Simulation summary

formula & functional & calculated largest eigenvalue gap in the neighborhood of the Fermi level [eV] & calculated HOMO-LUMO energy gap ΔE$_{HL}$ [eV] & experiment \\
\hline
2H-YCuO$_2$ & HISS & 4.515 & 4.515 & YCuO2 (phase not stated): optical gap 3.5 eV \\